Calculated properties

Task: estimate the r²SCAN result for an O atom (bonded to 2 In and 2 Zn; 2.68 Å from the defect) at interstitial H (charge +1; as a hydroxyl; nearest metals Zn at 2.2 Å, Zn at 2.3 Å, Zn at 2.4 Å, Zn at 2.5 Å and Zn at 2.6 Å) in a-InZnO (In:Zn = 1:5) (remark: such values missed their lab check; a learned potential made the glass).
Answer: quadrupole coupling C_Q of ¹⁷O -2.86 MHz and field-gradient asymmetry η 0.84

Q: What does HSE06 on r²SCAN geometries give for an O atom (bonded to 4 Zn at 1.93 to 2.11 Å) in amorphous In-Ga-Zn-O (In:Ga:Zn = 1:3:6) (pristine, quenched model 7) (remark: such values missed their lab check; a learned potential made the glass)?
A: The quadrupole coupling C_Q of ¹⁷O is 1.52 MHz.

Q: What does HSE06 on r²SCAN geometries give for an O atom (bonded to 1 In and 3 Zn; 3.14 Å from the defect) at an O vacancy holding one H (charge -1; as H on metal; the missing O was bonded to 1 In and 2 Zn; nearest metals Zn at 1.8 Å, In at 1.9 Å, Zn at 1.9 Å, In at 3.1 Å and Ga at 3.5 Å) in amorphous In-Ga-Zn oxide (In:Ga:Zn = 3:1:2) (remark: such values missed their lab check; a learned potential made the glass; it may ionize in a larger cell; metals trap two of the electrons, and in HSE06 such forms are almost never as stable as charge +1; the sign means little, as η is near 1)?
A: The quadrupole coupling C_Q of ¹⁷O is -2.86 MHz.

Q: What does harmonic transition-state theory on optB88-vdW//rev-vdW-DF2 give for H2* dissociation to 2 H* on NH/Mo(110) at a coverage of 12.5 NH/nm² (A = 1.12 nm²) (remark: the same calculation in rev-vdW-DF2 missed its lab check on clean surfaces' barriers)?
A: The log10 of the forward rate constant in s⁻¹ (200 °C) is 9.7, the log10 of the forward rate constant in s⁻¹ (300 °C) is 9.9, the log10 of the forward rate constant in s⁻¹ (400 °C) is 10.0, the log10 of the backward rate constant in s⁻¹ (300 °C, per site at unit coverages) is 7.0 and the log10 of the reaction probability per collision from the gas (300 °C, if the layer doesn't block it) is -2.3.

Task: estimate the HSE06-D3(BJ)//r²SCAN+rVV10 result for the reaction O-SiH2I* + N2O → O-SiHI(OH)* + N2 (oxidant's insertion; following O-H* + SiH2I2 → O-SiH2I* + HI; the grafted Si is bonded to one O of the surface) on (101)-oriented alpha-cristobalite SiO2 with a silanol number of 4.9 OH/nm2 (all single silanols) (simulation cell of area 1.63 nm²) (remark: not checked against measurements).
Answer: adsorption energy before reaction (negative if bound) -0.30 eV, reaction energy (from the separated reactants to the separated products) -4.21 eV, reaction energy (from the separated reactants to the separated products, at the best site found) -4.31 eV, reaction energy (from the separated reactants to the adsorbed products, before desorption) -4.35 eV and desorption energy of the gaseous product 0.14 eV

Q: What does r²SCAN-D4//ωB97X-D3(BJ) give for gaseous SnH2(CO) (name: carbonyldihydridotin) (remark: not checked against measurements; another form is lower in this method)?
A: The adiabatic electron affinity (the anion is in loosely held pieces) is 0.83 eV and the anion vertical detachment energy (the anion is in loosely held pieces) is 1.43 eV.

Q: What does r²SCAN+rVV10 give for the reaction In-O + HCl → In-Cl + H-O of one molecule with one In-O bond in In2O3 with an amorphous structure (at one 2.02 Å In–O bond chosen for a low-energy product, with the attacked In bonded to 5 O and the leaving O bonded to 3 In at 91° and 119° to the bond, in the product) (remark: a learned potential made the glass; other bonds change too; the molecule falls apart with no barrier; the attacked bond doesn't fully break)?
A: The Bader charge of the attacked In is 1.92 e, the Bader charge of the leaving O is -1.33 e, the Bader charge of the molecule's Cl is -0.68 e and the Bader charge of the transferred H is 0.64 e.

Q: What does RPBE//rev-vdW-DF2 give for COOH(ads) → CO(ads) + OH(ads) on HfSi(210) (Si termination, cell axes b < c < a) (remark: not checked against measurements)?
A: The reaction energy (each species adsorbed separately) is -1.16 eV.

Q: What does harmonic transition-state theory on RPBE//rev-vdW-DF2 give for the reaction Ru(hfac)2(CO)2* → Ru(CF3C(O)CC(CF3)O)(hfac)(CO)2* + H* on Ru(0001) precovered with 5.0 O per nm² (1.59 nm² cell, hfac: hexafluoroacetylacetonate) (remark: the barrier may be too high, as the path starts above the reactants' lowest state; may be too fast, as any rise to the separated fragments isn't counted; the reactant is unbound in this method, so this means little)?
A: The log10 of the forward rate constant in s⁻¹ (200 °C) is -11.5, the log10 of the forward rate constant in s⁻¹ (300 °C) is -7.4 and the log10 of the forward rate constant in s⁻¹ (400 °C) is -4.4.

Task: estimate the RPBE//r²SCAN+rVV10 result for the etch step *Ni + *F → NiF(g) (the Ni is an adatom, and takes F from the terrace) on Ni(111) with 1.2 F/nm² on the terrace (cell area 0.83 nm²) (remark: not checked against measurements; a higher saddle may lie on the way; the open-shell product is less sure).
Answer: overall barrier (largest rise from any state to a later one, desorption included) 2.43 eV

Task: estimate the ωB97M-V/SMD//B3LYP-D4 with no outer waters result for the aqueous conversion of [AsO3(H3SiO4)]²⁻ (tetrahedral, singlet, ligand bound by 1 O, protonated at O ×3) to [AsO2(H2SiO4)(OH)]²⁻ (tetrahedral, singlet, ligand bound by 1 O, protonated at O ×2) (balanced by liquid water; ligand, in any protonation state: silicate) (remark: not checked against measurements).
Answer: standard Gibbs energy change at 25 °C 0.4 kJ/mol

Q: What does HSE06 ΔSCF on r²SCAN+rVV10 geometries give for a surface O atom (bonded to 2 Zr, and to Ti of the adsorbate; 0.1 Å above the adsorbate-free surface's top heavy atom) beside reacted Ti(OiPr)4 (split into C9H21O3Ti (on O and Zr) and C3H7O (on Zr)) on bare, unpassivated (-111) surface of the monoclinic polymorph of ZrO2 (surface coverage 0.56 nm⁻²) (remark: its lab check passed, but had no case like this; other products may be lower)?
A: The core-level O 1s binding energy (from the vacuum level of the adsorbate-free surface, calibrated to one measured line) is 535.00 eV and the core-level O 1s binding-energy shift (relative to the substrate's own line) is -0.18 eV.

Q: What does GGA-PBEsol give for CaO in the rock-salt structure with Be occupying 4 of the 16 Ca sites in the cell (single quasirandom supercell with P1 symmetry at zero stress, pseudocubic axes a, b, c from shortest to longest) (remark: the same calculation in PBEsol on the r2SCAN+rVV10 structure missed its lab check)?
A: The optical permittivity along a is 3.51, the optical permittivity along b is 3.54 and the optical permittivity along c is 3.50.

Task: estimate the TASK on r²SCAN geometries result for Si (Fd-3m) with Be on 3.12% of the Si sites (1.5×10²¹ cm⁻³) (periodic array of neutral dopants, at the undoped r2SCAN lattice, no spin-orbit coupling) (remark: the same calculation in HSE06 missed its lab check).
Answer: calculated change in the band gap (undoped host with as many holes in jellium) 0.068 eV, optical effective mass (undoped host with as many holes in jellium) 0.405 m_e and unscreened plasma energy (undoped host with as many holes in jellium) 3.25 eV

Task: estimate the DD-PBE0 on HSE06 geometries result for the zirconium–calcium complex (Zr_Y–Ca_Y) in cubic yttrium oxide (charge -1, spin 1/2, on the Y site with 6 O at a mean 2.28 Å and the Y site with 6 O at a mean 2.28 Å, about C1 symmetry, nucleus: Ca with 6 O at 2.35 to 2.44 Å, part of the defect, 3.57 Å from the atom with the most spin).
Answer: quadrupole coupling eQVzz/h of ⁴³Ca -4.16 MHz and net spin on the atom (in its Voronoi cell) 0.001 electrons

Q: What does rev-vdW-DF2//r²SCAN+rVV10 give for O2 on fluorinated α-Al2O3(1-102) with a terminal F coverage of 8.2 nm⁻² and a bridging F coverage of 8.2 nm⁻² (coverage 0.82 × 10¹⁴ cm⁻², molecular state) (remark: not checked against measurements; the surface is metastable, as it has a lower form)?
A: The adsorption energy (negative if bound) is -0.09 eV.

Q: What does RPBE//rev-vdW-DF2 give for the reaction HCOOH* + Cl* → HCOO* + HCl* on the Rh(100) surface (remark: freeing the products takes more than this barrier; probably too high; no saddle, and the path may rise further; a reactant or product has no intact minimum)?
A: The energy of the proposed path's top above the separately adsorbed reactants is 0.96 eV.

Q: What does RPBE on r²SCAN+rVV10 geometries give for single Ga atom on freestanding InSe monolayer with one Se vacancy in the top Se layer (remark: the same calculation in r2SCAN+rVV10 missed its lab check)?
A: The energy relative to the free atom (at the transition state for passing through) is 0.19 eV and the energy relative to an adatom on the pristine sheet (at the transition state for passing through) is 0.97 eV.

Task: estimate the r²SCAN molecular dynamics result for the recoil ejection of HfF from the surface of amorphous HfO2 with 6.7 OH per nm², then modified (OH replaced by F: 5.0 per nm²) (kick along the outward normal to the group HfF as a whole with ligands that it shared with its neighbours, which has 5 Hf-O and 1 F-Hf bonds to the surface and whose Hf lies 4.36 Å below the highest atom, 1.19 nm² cell at 0 K) (remark: not checked against measurements; may be off, as the trajectory didn't conserve energy well; it passes close to another atom; a learned potential made the glass; the threshold for a recoil of one of its atoms alone could be quite different).
Answer: threshold recoil energy (at which the Hf leaves as HfF2O) 26.0 eV

Q: What does GGA-PBEsol give for randomly placed Zn atoms on Co sites in CoSi2 [Fm-3m] (2.9 per 100 lattice sites, or 9% of the Co sites)?
A: The root-mean-square displacement of the atoms from their lattice sites is 0.07 Å and the largest principal strain against the perfect crystal at equal volume (in any cell, uncertain by up to 2 points) is 0.2 %.

Task: estimate the DD-r²SCAN result for the vacancy–tin complex (V_C–Sn_C) in cubic diamond (carbon) (M_tot = 1 μ_B at q = +1, M_tot = 2 μ_B at q = 0).
Answer: transition level above valence band (+1/0) 0.71 eV and transition level below conduction band (+1/0) 4.87 eV

Task: estimate the PBEsol on HSE06 geometries result for the tin–lithium complex (Sn_Ga–Li_Ga) in β-gallium oxide [#12] (charge +1, spin 1, on the Ga site with 4 O at a mean 1.84 Å and the Ga site with 6 O at a mean 2.00 Å, about Cs symmetry, nucleus: Ga with 4 O at 1.82 to 1.86 Å, 3.3 Å from the atom with the most spin).
Answer: quadrupole coupling eQVzz/h of ⁶⁹Ga -18.2 MHz and net spin on the atom (in its Voronoi cell) -0.002 electrons

Q: What does r²SCAN+rVV10 give for single-layer α-In2Se3-structured Al2Se2Te with atomic planes Se/Al/Te/Al/Se from the bottom up (polarization flipped uniformly, lattice held fixed, start state fourfold metal lower and sixfold metal upper, s = path length covering all atoms) (remark: not checked against measurements; the gap closes away from the polar form, so it's sensitive to the k-mesh)?
A: The energy relative to the start at s = 2.19 Å is 31.3 meV per 5-atom cell and the energy relative to the start at s = 2.51 Å is 18.8 meV per 5-atom cell.

Task: estimate the HSE06 result for a substitutional iridium impurity at the cadmium site in Mg3CdTe4 [#215] (ordered alloy).
Answer: zero phonon line (hole capture at charge -1) 2.05 eV, relaxation energy (hole capture at charge -1) 0.35 eV, mean phonon energy (hole capture at charge -1) 18 meV, lower bound on the Huang Rhys factor (hole capture at charge -1) 19.4, classical barrier to nonradiative capture (hole capture at charge -1) 2.05 eV and emission peak if radiative (hole capture at charge -1) 1.70 eV

Task: estimate the r²SCAN result for a Zn atom (bonded to 4 O; 2.76 Å from the defect) at interstitial H (charge +1; as a hydroxyl; nearest metals Ga at 2.5 Å, Ga at 2.5 Å, Zn at 2.6 Å, In at 2.7 Å and In at 2.7 Å) in amorphous In-Ga-Zn oxide (In:Ga:Zn = 2:1:2) (remark: not checked against measurements; a learned potential made the glass; includes a lasting rearrangement of the glass; without the cell's charged background, about 0.2 eV higher per unit of positive charge; with the core hole its sign may differ).
Answer: initial-state Zn 1s binding-energy shift (relative to its element's mean in the defect-free film) -0.13 eV and initial-state Zn 1s binding-energy shift (relative to the same atom without the defect) -0.33 eV

Q: What does HSE06 on r²SCAN geometries give for an O atom (bonded to 2 Ga; 2.90 Å from the defect) at an O vacancy holding one H (charge -1; as H on metal; the missing O was bonded to 1 In and 2 Ga; nearest metals Ga at 1.4 Å, Ga at 1.6 Å, In at 2.4 Å, Ga at 2.9 Å and Ga at 3.4 Å) in a-InGaO (In:Ga = 1:5) (remark: such values missed their lab check; a learned potential made the glass; metals trap two of the electrons, and in HSE06 such forms are almost never as stable as charge +1)?
A: The quadrupole coupling C_Q of ¹⁷O is 4.29 MHz.

Q: What does ωB97M-V/C-PCM//B3LYP-D4 with no outer waters and a literature proton hydration energy give for the reaction [Cr(NH2OH)(H2O)5]³⁺ ⇌ [Cr(NH2OH)(OH)(H2O)4]²⁺ + H⁺ in aqueous solution (ligand, in any protonation state: hydroxylamine) (remark: the same calculation in ωB97M-V/SMD missed its lab check)?
A: The pKa at 25 °C is -11.1.

Q: What does GGA-PBEsol give for randomly located nickel vacancy defects (V_Ni) in trinickel aluminide [#221] (16% Ni-site defects, equivalent to 12.0 in every 100 lattice sites, spins initialized ferromagnetically) (remark: a cell changed shape, which a film might not allow)?
A: The shortest distance from Al to the nearest Al is 2.80 Å, the shortest distance from Al to the nearest Ni is 2.28 Å and the shortest distance from Ni to the nearest Ni is 2.33 Å.

Q: What does LAK on r²SCAN geometries give for an O atom (bonded to 4 Zn; 2.65 Å from the defect) at an O vacancy holding one H (charge -1; as H on metal; the missing O was bonded to 2 In and 2 Zn; nearest metals Zn at 1.5 Å, In at 1.7 Å, Zn at 2.1 Å, In at 2.5 Å and In at 3.5 Å) in amorphous In-Ga-Zn-O (In:Ga:Zn = 2:1:3) (remark: such values missed their lab check; a learned potential made the glass; it may ionize in a larger cell; metals trap two of the electrons, and in HSE06 such forms are almost never as stable as charge +1; the sign means little, as η is near 1)?
A: The quadrupole coupling C_Q of ¹⁷O is 1.22 MHz.

Q: What does r²SCAN+rVV10 give for the reaction OH* + aniline → NHPh* + H2O (surface group's replacement) on a-InGaZnO4 slab with a surface OH concentration of 6.9 per nm² (simulation cell of area 1.16 nm²) (remark: one patch of a glass that a learned potential made)?
A: The highest occupied level of the slab (before the step, relative to vacuum) is -5.87 eV and the lowest unoccupied level of the slab (before the step, relative to vacuum) is -4.00 eV.

Q: What does r²SCAN+rVV10//rev-vdW-DF2 give for the reaction Cu(cod)* → Cu(cyclo[CH2CH2CHCHCH2CHCHCH])* + H* on Al/Cu-terminated η2-CuAl(001) (axes b < c < a) (cod: 1,5-cyclooctadiene) (remark: the same calculation in rev-vdW-DF2 missed its lab check; the barrier may be too low, as DFT didn't follow the whole path)?
A: The activation barrier from the adsorbed reactant is 1.27 eV.

Task: estimate the rev-vdW-DF2 result for the reaction RuCl3* → RuCl2* + Cl* on Al/Ru-terminated RuAl(110) (remark: this method missed its lab check).
Answer: activation barrier from the adsorbed reactant 0.12 eV